Task: estimate the transition-state theory on rev-vdW-DF2//r²SCAN+rVV10 result for the reaction [C8H18O3P]* + Mo(CO)6 → [C8H18O3P]Mo(CO)5* + CO at a full inhibitor layer of octylphosphonic acid (bound by OctPO3H2 → PC8H18O3* + ½ H2; 5.9 per nm²), less one molecule per cell, on clean (110) surface of molybdenum (1.54 nm² slab cell, gas phase at 10 Pa) (remark: not checked against measurements; from a constrained structure, not a true saddle; the final products' energy is unknown; the reference layer relaxed to a lower form; with estimated vibrations).
Answer: base-10 logarithm of the per-site net rate in s⁻¹ at 150 °C, assuming no competing reactions -70.5, base-10 logarithm of the per-site net rate in s⁻¹ at 250 °C, assuming no competing reactions -57.7 and base-10 logarithm of the per-site net rate in s⁻¹ at 350 °C, assuming no competing reactions -49.0

Q: What does transition-state theory on rev-vdW-DF2//r²SCAN+rVV10 give for the reaction [C4H8O]H* + MoCl5 → [C4H8O]MoCl4* + HCl at a full inhibitor layer of butanal (bound by butanal + H* → C4H9O*; 3.0 per nm²), less one molecule per cell, on monoclinic ZrO2(-111), hydroxylated (4.5 bridging OH per nm²) (1.33 nm² slab cell, gas phase at 10 Pa) (remark: not checked against measurements; other bonds change too; with estimated vibrations)?
A: The log10 of the rate constant from the adsorbed state in s⁻¹ at 400 °C is 10.1.